Calculated properties

r2SCAN meta-GGA predicts that the sodium lithium copper oxide NaLi₂Cu₂O₄ in C2/m has a C11 of 168 GPa, a C12 of 70.7 GPa, a C13 of 47.0 GPa, a C22 of 320 GPa, a C23 of 33.4 GPa and a C33 of 77.7 GPa.

r²SCAN+rVV10 predicts that C₁₄H₉IN₂ in P1̄ has a C45 of -2.0 GPa, a C46 of -2.8 GPa and a C56 of 1.4 GPa.

r²SCAN+rVV10 gives GeSe₂Sr in Pmc2₁ a C11 of 75.5 GPa, a C12 of 36.3 GPa, a C13 of 21.8 GPa, a C22 of 71.1 GPa, a C23 of 21.0 GPa and a C33 of 85.3 GPa.

r²SCAN+rVV10 gives Ge₃Se₄Sr in Pm a C46 of 1.1 GPa.

r²SCAN+U predicts that the copper manganese oxide CuMn₂O₄ in Imma has a C11 of 269 GPa, a C12 of 96.2 GPa, a C13 of 123 GPa, a C22 of 270 GPa, a C23 of 138 GPa and a C33 of 223 GPa.

r²SCAN+rVV10 gives GeRbS₅Ta in P1̄ a C11 of 91.2 GPa, a C12 of 6.0 GPa, a C13 of 14.4 GPa, a C22 of 31.1 GPa, a C23 of 19.9 GPa and a C33 of 50.7 GPa.

r2SCAN meta-GGA predicts that Hf2TiIn in P4/mmm has a C11 of 135 GPa, a C12 of 64.3 GPa, a C13 of 91.5 GPa, a C33 of 145 GPa, a C44 of 84.6 GPa and a C66 of 68.5 GPa.

r2SCAN meta-GGA gives AgB₉BaO₁₅ in R3c a C11 of 76.8 GPa, a C12 of 41.4 GPa, a C13 of 52.4 GPa, a C33 of 110 GPa, a C44 of 30.1 GPa and a C14 of 14.9 GPa.